{"formula": "rhombohedral Na4NpTa3N8", "sg": "R-3m, No. 166", "xc": "DFT (r2SCAN)", "principal EFG component Vzz at the Ta site [×10²¹ V/m²]": 15.9, "EFG asymmetry parameter η at the Ta site": 0.29, "absolute value of eQV_zz/h at the tantalum nucleus [MHz]": 1221, "highest pure quadrupole resonance frequency of tantalum [MHz]": 259}
{"formula": "orthorhombic (O2)Zn2F5", "sg": "Cmmm, No. 65", "xc": "DFT (r2SCAN)", "principal EFG component Vzz at the Zn site [×10²¹ V/m²]": -0.84, "EFG asymmetry parameter η at the Zn site": 0.41, "absolute value of eQV_zz/h at the zinc nucleus [MHz]": 2.49, "highest pure quadrupole resonance frequency of zinc [MHz]": 0.724, "principal EFG component Vzz at the O site [×10²¹ V/m²]": -13.8, "EFG asymmetry parameter η at the O site": 0.12}
{"formula": "monoclinic In2AlCrSe6", "sg": "C2/c, No. 15", "xc": "DFT (r2SCAN)", "principal EFG component Vzz at the In site [×10²¹ V/m²]": 7.65, "EFG asymmetry parameter η at the In site": 0.85, "absolute value of eQV_zz/h at the indium nucleus [MHz]": 143, "highest pure quadrupole resonance frequency of indium [MHz]": 22.4, "principal EFG component Vzz at the Al site [×10²¹ V/m²]": -1.28, "EFG asymmetry parameter η at the Al site": 0.04}
{"formula": "orthorhombic Cs5CrCl8", "sg": "Cmmm, No. 65", "xc": "r2SCAN+U+rVV10", "principal EFG component Vzz at the Cr site [×10²¹ V/m²]": 1.13, "EFG asymmetry parameter η at the Cr site": 0.03, "absolute value of eQV_zz/h at the chromium nucleus [MHz]": 4.11, "highest pure quadrupole resonance frequency of chromium [MHz]": 2.06}
{"formula": "rhombohedral NiCo2RhO6", "sg": "R3, No. 146", "xc": "r2SCAN+U", "principal EFG component Vzz at the Ni site [×10²¹ V/m²]": -0.11, "EFG asymmetry parameter η at the Ni site": 0.00, "absolute value of eQV_zz/h at the nickel nucleus [MHz]": 0.445, "highest pure quadrupole resonance frequency of nickel [MHz]": 0.222, "principal EFG component Vzz at the Rh site [×10²¹ V/m²]": -2.30, "EFG asymmetry parameter η at the Rh site": 0.00}
{"formula": "monoclinic Ba3Ce2ZrAs6", "sg": "C2/m, No. 12", "xc": "r2SCAN+rVV10", "principal EFG component Vzz at the Zr site [×10²¹ V/m²]": 0.47, "EFG asymmetry parameter η at the Zr site": 0.19, "absolute value of eQV_zz/h at the zirconium nucleus [MHz]": 1.99, "highest pure quadrupole resonance frequency of zirconium [MHz]": 0.594}
{"formula": "monoclinic Sr2Tc2Ge2N", "sg": "C2/m, No. 12", "xc": "DFT (r2SCAN)", "principal EFG component Vzz at the Sr site [×10²¹ V/m²]": -2.54, "EFG asymmetry parameter η at the Sr site": 0.00, "absolute value of eQV_zz/h at the strontium nucleus [MHz]": 18.7, "highest pure quadrupole resonance frequency of strontium [MHz]": 3.12, "principal EFG component Vzz at the Tc site [×10²¹ V/m²]": -6.50, "EFG asymmetry parameter η at the Tc site": 0.11}
{"formula": "triclinic C7H13Cl2N3OPt", "sg": "P-1, No. 2", "xc": "r2SCAN+rVV10", "principal EFG component Vzz at the O site [×10²¹ V/m²]": -13.8, "EFG asymmetry parameter η at the O site": 0.82, "absolute value of eQV_zz/h at the oxygen nucleus [MHz]": 8.57, "highest pure quadrupole resonance frequency of oxygen [MHz]": 2.34}
{"formula": "orthorhombic La4PdAu3", "sg": "Pmm2, No. 25", "xc": "DFT (r2SCAN)", "principal EFG component Vzz at the Pd site [×10²¹ V/m²]": 5.18, "EFG asymmetry parameter η at the Pd site": 0.50, "absolute value of eQV_zz/h at the palladium nucleus [MHz]": 82.7, "highest pure quadrupole resonance frequency of palladium [MHz]": 23.8}
{"formula": "orthorhombic In3AsS2", "sg": "Immm, No. 71", "xc": "DFT (r2SCAN)", "principal EFG component Vzz at the As site [×10²¹ V/m²]": 3.54, "EFG asymmetry parameter η at the As site": 0.92, "absolute value of eQV_zz/h at the arsenic nucleus [MHz]": 26.7, "highest pure quadrupole resonance frequency of arsenic [MHz]": 15.1, "principal EFG component Vzz at the S site [×10²¹ V/m²]": 0.58, "EFG asymmetry parameter η at the S site": 0.98}
{"formula": "NaGa3O2F6", "sg": "P-3m1", "xc": "DFT (r2SCAN)", "principal EFG component Vzz at the F site [×10²¹ V/m²]": -7.99, "EFG asymmetry parameter η at the F site": 0.62}
{"formula": "cubic Na4Al3Si3O12Cl", "sg": "P-43n, No. 218", "xc": "DFT (r2SCAN)", "principal EFG component Vzz at the Na site [×10²¹ V/m²]": -0.032, "EFG asymmetry parameter η at the Na site": 0.00, "absolute value of eQV_zz/h at the sodium nucleus [MHz]": 0.082, "highest pure quadrupole resonance frequency of sodium [MHz]": 0.041, "principal EFG component Vzz at the Al site [×10²¹ V/m²]": -0.30, "EFG asymmetry parameter η at the Al site": 0.00}
{"formula": "tetragonal CaCuZnSi2", "sg": "I-4m2, No. 119", "xc": "DFT (r2SCAN)", "principal EFG component Vzz at the Si site [×10²¹ V/m²]": 0.81, "EFG asymmetry parameter η at the Si site": 0.53}
{"formula": "RhCu3Ga3", "sg": "P63/m", "xc": "DFT (r2SCAN)", "principal EFG component Vzz at the Ga site [×10²¹ V/m²]": -2.73, "EFG asymmetry parameter η at the Ga site": 0.87, "absolute value of eQV_zz/h at the gallium nucleus [MHz]": 11.3, "highest pure quadrupole resonance frequency of gallium [MHz]": 6.31}
{"formula": "SrCa2Ag9", "sg": "R-3m", "xc": "DFT (r2SCAN)", "principal EFG component Vzz at the Sr site [×10²¹ V/m²]": 4.70, "EFG asymmetry parameter η at the Sr site": 0.00, "absolute value of eQV_zz/h at the strontium nucleus [MHz]": 34.7, "highest pure quadrupole resonance frequency of strontium [MHz]": 5.78, "principal EFG component Vzz at the Ca site [×10²¹ V/m²]": 0.07, "EFG asymmetry parameter η at the Ca site": 0.00}
{"formula": "orthorhombic Na2NiRhF8", "sg": "Cmmm, No. 65", "xc": "r2SCAN+U", "principal EFG component Vzz at the Na site [×10²¹ V/m²]": 0.94, "EFG asymmetry parameter η at the Na site": 0.78, "absolute value of eQV_zz/h at the sodium nucleus [MHz]": 2.37, "highest pure quadrupole resonance frequency of sodium [MHz]": 1.30, "principal EFG component Vzz at the Ni site [×10²¹ V/m²]": -14.1, "EFG asymmetry parameter η at the Ni site": 0.07}